Computed values

PET-MAD-S 1.6 (machine-learned potential) run on VTi3Si8 (Amm2) finished: average volume per atom = 14 Å^3/atom